Computed values

DFT-r2SCAN gives BiSnAg8Ba4As6 in I-42m, No. 121 a formation energy of -0.55 eV/atom.